DFT results

Within r2SCAN+rVV10, BuOH adsorbed on amorphous SiO2 with 4.1 OH per nm² (coverage 0.69 per nm², intact) (remark: one small patch, and a learned potential made the glass; the surface is metastable, as it has a lower form) is found to have a shortest O-H···O hydrogen bond length, from surface H to acceptor O of 1.59 Å, a maximum adsorption-induced C–O bond length change of 0.018 Å and a maximum adsorption-induced O–H bond length change of 0.012 Å.